Compound; Theory; Hafnium-carbon distance in the activated complex (bond being broken) [angstrom]; Magnitude of the imaginary vibrational wavenumber at the saddle point, slab kept rigid [cm^-1]; net Bader charge on the adsorbate in the activated complex [e]; ΔE_ZPE‡ for the forward reaction [eV]
reaction HfH(cyclo[CCHCHCHCH])(Cp)* → HfH(cyclo[CCHCHCHCH])* + (Cp)* on Hf/N-terminated HfN(100); rev-vdW-DF2; 3.23; 103; -1.17; -0.12
reaction Hf(MeCp)2* → Hf(MeCp)* + (MeCp)* on Si-terminated HfSi(210) (axes b < c < a); rev-vdW-DF2; 3.28; 39; 0.09; 0.02